DFT results

r²SCAN gives Y₂CrSbO₇(011) in Imma (remark: may be polar) a γ_surf of 1.30 J/m2.